First-principles data

| Formula | Case | Functional | Remark | Ta 4f7/2 core-level shift with respect to the substrate line [eV] |
|---|---|---|---|---|
| structurally distorted (100)-oriented cubic TaN with a bare surface | surface Ta atom (bonded to 5 N, and to O of the adsorbate; 0.6 Å below the adsorbate-free surface's top heavy atom; one of 2 alike) beside intact adsorbed CF3COOH, coverage 0.65 × 10¹⁴ cm⁻² | RPBE ΔSCF on r2SCAN+rVV10 geometries | its lab check passed, but had no case like this; the thin slab distorts; the surface is metastable, as it has a lower form; the slab is probably too thin, so it may be 0.4 eV off | 0.05 |